Within PBE0-D3(BJ)//ωB97X-D3(BJ), the gas-phase reaction MoOCl4 + SiH3OH → MoO(OSiH3)Cl3 + HCl (second reactant: a molecular model of a lone silanol, in its smallest model; surface modeled: silica) (remark: not checked against measurements) is found to have a Δ‡H at 298 K (singlet PES, referenced to separated reactants) of 9.8 kJ mol⁻¹.

Within ωB97M(2)//PBE0-D3(BJ), the gas-phase reaction Ga(OtBu) → Ga(OH) + Me2C=CH2 (remark: not checked against measurements) is found to have a single-step barrier height in enthalpy at 298 K of 254.3 kJ mol⁻¹.

Within r2SCAN+rVV10//PBE0-D3(BJ), the gas-phase reaction AlHBr2 → AlBr + HBr (remark: the same calculation in ωB97M-V missed its lab check on main-group barriers) is found to have an activation enthalpy of an individual reaction step at 298 K of 250.2 kJ mol⁻¹.

Within CCSD(T)//PBE0-D3(BJ), the gas-phase reaction GaMe3 + HF → GaMe2F + CH4 (remark: not checked against measurements; the barrier from the reactants' complex may be much higher) is found to have a one-step activation enthalpy at 298 K relative to the separated reactants of 21.8 kJ mol⁻¹.